crystal  symmetry  method  remark  result
Co<sub>8</sub>Sn  I4/mmm, no. 139  GGA-PBEsol  -  ΔH<sub>f</sub> 0.03 eV per atom
SrSc3As3  C2/m  r²SCAN  the magnetic order is undecided  total magnetic moment per atom 0.04 μ_B/atom
Mg<sub>3</sub>Zn<sub>2</sub>O<sub>5</sub>  I4/mmm, no. 139  r²SCAN  -  calculated smallest direct gap 2.31 eV
Sn<sub>3</sub>Ge<sub>5</sub>  I4/mmm, no. 139  r²SCAN  -  calculated density 6.60 g/cm^3; E<sub>compound</sub> − E<sub>competing</sub> phases 299 meV/atom; cohesive energy of the solid 3.35 eV per atom; DOS at the Fermi level 0.46 per eV per atom